Calculated properties

Task: estimate the r2SCAN+rVV10 result for Zr2SnHfS8 in P2/m.
Answer: HfZrS4–SnZrS4 mixing energy (P2/m endmembers as reference) 14.14 meV per atom